[r2SCANh] ZrVO4 (P2/c): largest atom-resolved magnetic moment = 0.76 μB, spontaneous magnetization = 0.00 T, energy gain of the FM state over the most stable alternative spin configuration = -2 meV per magnetic atom